{"formula": "cadmium manganese zinc oxide Cd₃MnZn₂O₆", "sg": "Cm", "xc": "PET-OMat-S (machine-learned potential)", "transverse speed of sound in a polycrystal [km/s]": 2.072, "elastic Debye temperature [K]": 283.4}